Simulation summary

At the DFT-PBEsol level, the (100) surface of AuAsTe [C2/m] (22.9-Å-thick slab) shows an average DOS within approximately ±0.2 eV of the Fermi level of 0.234 states/eV per atom. At the r2SCAN+D3(BJ) level, a 2D sheet of Cu₂Sb₂S₅ [C2/m] (2 layers thick) shows an average DOS within approximately ±0.2 eV of the Fermi level of 0.541 states/eV per atom. At the DFT-PBEsol level, Ca₅Mg₄Y [P4/mmm] shows an average DOS within approximately ±0.2 eV of the Fermi level of 1.185 states/eV per atom. At the DFT-PBEsol level, RuIr [P6̄m2] shows an average DOS within approximately ±0.2 eV of the Fermi level of 0.877 states/eV per atom. At the hybrid DFT (HSE06) level, ZrTiSn [I4/mmm] shows an average DOS within approximately ±0.2 eV of the Fermi level of 0.410 states/eV per atom and a spin polarization P close to the Fermi level of -16.01 %. At the mBEEF level, RuCo2Ag [P3m1] shows an average DOS within approximately ±0.2 eV of the Fermi level of 0.841 states/eV per atom, a Fermi velocity averaged over the Fermi surface of 3.220 10⁵ m/s, a spin polarization P close to the Fermi level of -40.60 % and a largest atomic spin magnetic moment of 1.931 μ_B. According to hybrid DFT (HSE06), the (110) surface of RuRh₄Al₅ [P4/mmm] (6.3-Å-thick slab) has an average DOS within approximately ±0.2 eV of the Fermi level of 0.274 states/eV per atom. At the WC level, FePd₃Cu [Cmcm] shows an average DOS within approximately ±0.2 eV of the Fermi level of 0.552 states/eV per atom, a spin polarization P close to the Fermi level of -43.61 % and a largest atomic spin magnetic moment of 3.183 μ_B. At the DFT (r2SCAN) level, Au₃Ge₂ [P1̄] shows an average DOS within approximately ±0.2 eV of the Fermi level of 0.310 states/eV per atom. According to rev-vdW-DF2, PtSeTe [P2₁/m] has an average DOS within approximately ±0.2 eV of the Fermi level of 0.348 states/eV per atom. According to DFT-PBEsol, ErSnGe [Cmcm] has an average DOS within approximately ±0.2 eV of the Fermi level of 2.696 states/eV per atom, a spin polarization P close to the Fermi level of -82.17 % and a largest atomic spin magnetic moment of 2.558 μ_B. At the DFT (r2SCAN) level, Sc5Pt4Ga [P4/mmm] shows an average DOS within approximately ±0.2 eV of the Fermi level of 0.534 states/eV per atom. According to WC, TaNi₂Al₃ [P4/mmm] has an average DOS within approximately ±0.2 eV of the Fermi level of 0.390 states/eV per atom. According to HISS, the (001) surface of Ti₃SiC [Pnma] (17.6-Å-thick slab) has an average DOS within approximately ±0.2 eV of the Fermi level of 0.457 states/eV per atom. At the DFT-PBEsol level, the (010) surface of FeAs₄ [C2/m] (11.2-Å-thick slab) shows an average DOS within approximately ±0.2 eV of the Fermi level of 0.558 states/eV per atom, a spin polarization P close to the Fermi level of -51.00 % and a largest atomic spin magnetic moment of 1.573 μ_B. At the DFT-PBEsol level, the (110) surface of MoPt₂Ag [P4/mmm] (5.9-Å-thick slab) shows an average DOS within approximately ±0.2 eV of the Fermi level of 0.680 states/eV per atom. At the DFT (LDA) level, HfTi2C [Cmmm] shows an average DOS within approximately ±0.2 eV of the Fermi level of 0.836 states/eV per atom and a Fermi velocity averaged over the Fermi surface of 2.766 10⁵ m/s. At the DFT-PBEsol level, the (001) surface of Zr₃Au₂Zn₄ [C2/m] (7.0-Å-thick slab) shows an average DOS within approximately ±0.2 eV of the Fermi level of 0.614 states/eV per atom. According to DFT (r2SCAN), a (10-10) film of CaMgAu2 (about 9 Å thick (on the ordered crystal's own axes), with Pd for the outermost Au) (remark: doubtful) has an average DOS within approximately ±0.2 eV of the Fermi level of 0.382 states/eV per atom. At the PBEsol+SOC level, the (100) surface of CePd₂Si₂ [I4/mmm] (4.1-Å-thick slab) shows an average DOS within approximately ±0.2 eV of the Fermi level of 2.044 states/eV per atom, a largest atomic spin magnetic moment of 0.561 μ_B and a largest single-atom μ_orb (magnitude) of 0.640 μ_B. At the DFT-PBEsol level, the (110) surface of Ti₃Co₂Al [P4/mmm] (6.0-Å-thick slab) shows an average DOS within approximately ±0.2 eV of the Fermi level of 0.908 states/eV per atom and a largest atomic spin magnetic moment of 0.000 μ_B. At the HISS level, the (101̄0) surface of ordered SrNi₂Ge₀.₅Si₀.₅ [P3̄m1] (3.5-Å-thick slab) (remark: doubtful) shows an average DOS within approximately ±0.2 eV of the Fermi level of 0.610 states/eV per atom. At the hybrid DFT (HSE06) level, the (100) surface of BaPt₂Ga₂ [P4/nmm] (8.9-Å-thick slab) shows an average DOS within approximately ±0.2 eV of the Fermi level of 0.377 states/eV per atom. At the r2SCAN+rVV10 level, the (110) surface of cobalt monoboride (CoB) [I4₁/amd] (6.2-Å-thick slab) shows an average DOS within approximately ±0.2 eV of the Fermi level of 0.620 states/eV per atom.